Simulation summary

h-boron nitride (P6₃/mmc, hexagonal), complex of N-site C and B-site Si (CN–SiB), at the measured lattice, charge +1, spin 1/2, about Cs symmetry, nucleus: N with 3 B at 1.44 to 1.46 Å, 2.57 Å from the atom with the most spin, mean of 2 alike
functional: DD-PBE0 on HSE06 geometries
¹⁴N Fermi contact hyperfine constant: 0.85 MHz
dipolar hyperfine coupling T of ¹⁴N (A∥ = A_iso + 2T): 1.18 MHz
quadrupolar coupling constant C_Q for nitrogen-14: -0.41 MHz
Voronoi atomic spin population ρ: 0.022 electrons

wurtzite aluminum nitride (P6₃mc, hexagonal), complex of Al-site Ga and Al-site Hf (GaAl–HfAl), charge 0, spin 1/2, about C1 symmetry, nucleus: N with 4 Al at 1.87 to 1.90 Å, 3.56 Å from the atom with the most spin
functional: PBEsol on HSE06 geometries
¹⁴N Fermi contact hyperfine constant: 28.3 MHz
dipolar hyperfine coupling T of ¹⁴N (A∥ = A_iso + 2T): 1.44 MHz
Voronoi atomic spin population ρ: 0.045 electrons

wurtzite gallium nitride, complex of Ga-site B and Ga-site Be (BGa–BeGa), charge 0, spin 1/2, about Cs symmetry, nucleus: N with 1 B at 1.60 Å and 2 Ga at 2.01 Å, with the most spin
functional: r²SCAN on HSE06 geometries
remark: in a test radical the isotropic part was over 25% off the all-electron value
¹⁴N Fermi contact hyperfine constant: 56.9 MHz
dipolar hyperfine coupling T of ¹⁴N (A∥ = A_iso + 2T): 37.0 MHz

beta-silicon nitride, complex of Si-site Al and Si-site Al (AlSi–AlSi), charge -1, spin 1/2, about Cs symmetry, nucleus: N with 1 Si at 1.73 Å and 2 Al at 1.87 Å, with the most spin
functional: PBEsol on HSE06 geometries
¹⁴N Fermi contact hyperfine constant: 14.2 MHz
dipolar hyperfine coupling T of ¹⁴N (A∥ = A_iso + 2T): 28.1 MHz
quadrupolar coupling constant C_Q for nitrogen-14: 3.65 MHz
Voronoi atomic spin population ρ: 0.588 electrons